{"compound": "InCu2Sn", "space_group": "P-6m2, #187", "method": "r²SCAN", "remark": "without LO-TO splitting", "highest phonon wavenumber at q = 0 (without LO–TO splitting) [cm⁻¹]": 221}